Computed values

At the r2SCAN+rVV10 level, a short-circuited thin-film capacitor of (001)-oriented P4mm PbTiO3 contacted by the RuO2 planes of two SrRuO3(001) electrodes (17 cation planes thick, ending in PbO, cubic perovskite SrRuO3 strained to fit the film, abrupt single-domain model, with La in place of all the outermost cations at its top interface, polarized away from the top interface, at the interface that the polarization points toward) (remark: not checked against measurements) shows an areal density of contacts from the film's Pb to the electrode's Ru of 26.6 per nm², a shortest length of contacts from the film's Pb to the electrode's Ru of 3.26 Å, a mean length of contacts from the film's Pb to the electrode's Ru of 3.26 Å, an areal density of contacts from the film's Pb to the electrode's Sr of 6.6 per nm², a shortest length of contacts from the film's Pb to the electrode's Sr of 3.86 Å and a mean length of contacts from the film's Pb to the electrode's Sr of 3.86 Å.